hexagonal ordered Hf₂Sn₀.₅Si₀.₅C (P6̄m2, No. 187), Sn-119 Moessbauer spectrometry by r2SCAN -> Sn isomer shift δ (vs. CaSnO₃ or SnO₂) 1.99 mm/s, quadrupole splitting ΔE_Q of Sn 2.41 mm/s, EFG tensor eigenvalue V_zz for Sn -29.0 ×10²¹ V/m², EFG asymmetry (Sn) 0.00
tetragonal Mn₂MoNi₉ (P4/mmm, No. 123) by r2SCAN -> Mn–Ni nearest-neighbor distance 2.49 Å, Mo–Ni nearest-neighbor distance 2.52 Å, shortest Ni–Ni distance 2.52 Å
hexagonal B₆MoSc₂ (P6/mmm, No. 191) by r2SCAN -> C_abs/V of a small sphere in water (400–700 nm) 15 μm²/μm³, C_abs/V of a small sphere in water (700–1350 nm) 5.2 μm²/μm³
K2AgPu3O12 (C2/m) by r2SCAN -> energy offset ΔE to the next same-spin valence band 0.01 eV
Sc4InGeC2 (P-6m2) by r2SCAN -> cell volume per atom 18 Å³ per atom
monoclinic Au₃In₂Pd (C2/m, No. 12) by r2SCAN -> bare Drude plasma energy 5.81 eV, lowest principal unscreened plasma frequency 4.91 eV, first (lowest) plasmon energy 10.42 eV, −ε_1/ε_2 at 633 nm 1.1, solar absorptance of an opaque sample 25 %, luminous transmittance of a 10 nm thick film 29 %
orthorhombic AmAuRaSe₃ (Cmcm, No. 63) by r2SCAN+rVV10 -> N(E_F) with SOC 0.65 per eV per atom
tetragonal CrRu₄Ti₅ (P4/mmm, No. 123) by r2SCAN -> per-atom electron population of the occupied Ti(3d) states 2.8, occupied Ti 3d band centre relative to E_F -2.33 eV, per-atom electron population of the occupied Cr(3d) states 5.1, occupied Cr 3d band centre relative to E_F -1.61 eV, per-atom electron population of the occupied Ru(4d) states 7.4, occupied Ru 4d band centre relative to E_F -2.87 eV
monoclinic Na₂O₃Sn (C2/c, No. 15) by r2SCAN -> electron effective mass along b 0.34 m_0, electron effective mass along a 0.34 m_0, electron effective mass perpendicular to the ab plane 0.40 m_0
double perovskite Ca₂CrMoO₆ by r2SCAN+U -> average partial charge on calcium by Bader partitioning 1.60 e, average partial charge on chromium by Bader partitioning 1.90 e, average partial charge on molybdenum by Bader partitioning 2.62 e, average partial charge on oxygen by Bader partitioning -1.29 e
monoclinic Ba₄I₄Si (C2/m, No. 12) by r2SCAN+rVV10 -> per-atom electron population of the occupied Ba(5p) states 6.0, centroid of the occupied Ba 5p PDOS (E_VBM = 0) -14.10 eV, per-atom electron population of the occupied Si(3p) states 4.5, centroid of the occupied Si 3p PDOS (E_VBM = 0) -0.36 eV, per-atom electron population of the occupied I(5p) states 5.7, centroid of the occupied I 5p PDOS (E_VBM = 0) -4.15 eV
hexagonal B₃F₁₂La (P6₃/m, No. 176) by r2SCAN -> incompressibility 20 GPa